Simulation summary

amorphous indium gallium oxide with an atomic In:Ga ratio of 1:1, In atom (bonded to 7 O; to 6 O without the defect; 2.94 Å from the defect) at interstitial H (charge -1; as a hydroxyl; nearest metals Ga at 2.3 Å, In at 2.5 Å, In at 2.7 Å, In at 2.7 Å and In at 2.9 Å)
functional: HSE06 on r²SCAN geometries
remark: such values missed their lab check, which had only other elements; a learned potential made the glass; metals trap two of the electrons, and in HSE06 such forms are almost never as stable as charge +1
¹¹⁵In quadrupole coupling C_Q (eQV_zz/h): 250 MHz

low-density amorphous structure of InGaZnO₄ at 5.53 grams per cubic centimetre, In atom (bonded to 6 O; to 5 O without the defect; 2.75 Å from the defect) at interstitial H (charge -1; as a hydroxyl; nearest metals Zn at 2.4 Å, Ga at 2.4 Å, Ga at 2.5 Å, Ga at 2.6 Å and In at 2.7 Å)
functional: HSE06 on r²SCAN geometries
remark: such values missed their lab check, which had only other elements; a learned potential made the glass; metals trap two of the electrons, and in HSE06 such forms are almost never as stable as charge +1; includes a lasting rearrangement of the glass
¹¹⁵In quadrupole coupling C_Q (eQV_zz/h): -220 MHz

amorphous In-Ga-Zn-O (In:Ga:Zn = 1:4:1), In atom (bonded to 5 O; to 6 O without the defect; 2.61 Å from the defect) at an O vacancy (charge +2; the missing O was bonded to 2 In and 1 Ga; nearest metals Ga at 2.2 Å, In at 2.5 Å, In at 2.6 Å, Ga at 3.1 Å and In at 3.4 Å)
functional: HSE06 on r²SCAN geometries
remark: such values missed their lab check, which had only other elements; a learned potential made the glass
¹¹⁵In quadrupole coupling C_Q (eQV_zz/h): -91 MHz

amorphous In-Ga-Zn-O (In:Ga:Zn = 2:1:2), In atom (bonded to 5 O; 3.61 Å from the defect) at interstitial H (charge -1; as a hydroxyl; nearest metals Zn at 2.3 Å, Zn at 2.4 Å, In at 2.5 Å, In at 2.7 Å and In at 3.3 Å)
functional: LAK on r²SCAN geometries
remark: such values missed their lab check, which had only other elements; a learned potential made the glass; metals trap two of the electrons, and in HSE06 such forms are almost never as stable as charge +1; includes a lasting rearrangement of the glass
¹¹⁵In quadrupole coupling C_Q (eQV_zz/h): 196 MHz